First-principles data

Compound	Symmetry	Theory	Remark	Energy of mixing from ZnRh2O4 and CdRh2O4 in the Fd-3m structure [meV/atom]
ZnCdRh4O8	F-43m	r2SCAN meta-GGA	doubtful: it includes the strain energy of another functional's geometry	14.49